Computed values

vdW-DF-cx predicts that the neutral gold vacancy (V_Au) (12-fold site) in Au6Mg (P4/mmm) (28-site supercell, μ_Mg at the Mg-rich limit) (remark: doubtful: it includes the strain energy of another functional's geometry) has a defect formation energy of 0.97 eV.
hybrid DFT (HSE06) predicts that a (11-20) slab of InZr2N (around 10 Å in thickness, indices relative to the ordered structure's axes) has a calculated band gap of 0.00 eV.
r2SCAN+SOC gives CaLaPTe (R3m) a calculated smallest direct gap of 1.669 eV.
PBEsol+DMFT predicts that CsRbNbI6 (F-43m) has a largest lasting moment of a d shell in the paramagnet of 0.991 μB and a largest instantaneous moment of a d shell of 1.753 μB.
r2SCAN+SOC gives Mg5Rh6Cu (Immm) (remark: doubtful: it includes the strain energy of another functional's geometry) an energy of formation of -0.35 eV/atom.
HISS+SOC gives a silicon atom occupying an aluminum lattice site (Si_Al) (site 2 of 3) in Al6Ga2Sr (P4/mmm) (1/24 substitution) a density of states within about 0.4 eV of the Fermi level of 0.354 states/eV per atom.
MACE-MPA-0 (machine-learned potential) predicts that Pd2SrBaP2 (P-3m1) has a shear modulus (Hill average) of 29.12 GPa, a Young's modulus (Hill average) of 76.83 GPa, an elastic constant C11 of 127.7 GPa, an elastic constant C12 of 68.90 GPa, an elastic constant C13 of 41.91 GPa and an elastic constant C33 of 93.50 GPa.
hybrid DFT (HSE06) gives Sn2ZnY (P4/nmm) a density of states within about 0.2 eV of the Fermi level of 0.338 states/eV per atom.
SOGGA gives a silver atom occupying a palladium lattice site (Ag_Pd) (next to 8 Pd and 4 Te) in Au2Pd5Te (C2/m) (1/20 substitution) a density of states within about 0.4 eV of the Fermi level of 0.596 states/eV per atom.
PBE0 predicts that neutral antisite germanium on the silicon sublattice (Ge_Si) in Ge2Si (C2221) (24-atom host supercell) has a calculated widest gap near the Fermi level of 1.789 eV and a calculated gap between filled and empty levels of 1.789 eV.
r2SCAN+SOC gives a gold atom occupying a niobium lattice site (Au_Nb) (11-fold site) in Nb5Si3 (Fmmm) (1/20 substitution) a density of states within about 0.4 eV of the Fermi level of 0.392 states/eV per atom.
AM05 gives the (10-10) surface plane of Y3PTe2 (P-3m1) (3.6 Å thick) (remark: doubtful) a density of states within about 0.2 eV of the Fermi level of 0.758 states/eV per atom.